optB88-vdW predicts that orthorhombic Cu3 Ga1 Ni3 Ta1 in Pmmm (at p = 12 GPa) has a density of electronic states g(E) within roughly 0.2 eV on either side of the Fermi level of 0.917 states/eV per atom. r2SCAN+rVV10 gives hexagonal Te4 Ti1 W1 in P-6m2 (remark: doubtful: it includes the strain energy of another functional's geometry) a heat of formation of -0.38 eV atom⁻¹. DFT-PBEsol predicts that orthorhombic Co2 Cu1 O2 S2 in Imma (-0.5% axial strain in the [001] direction) (remark: doubtful) has a density of electronic states g(E) within roughly 0.4 eV on either side of the Fermi level of 0.565 states/eV per atom. DFT-PBEsol predicts that tetragonal Au2 Hg1 Si1 Te4 in I-42m has a density of 7.712 g cm⁻³, a mean nearest-neighbour distance of 2.638 Å, an a-axis length of 6.321 Å, a c of 12.21 Å and a mean bond length between the Au site and its 4 nearest neighbours of 2.704 Å.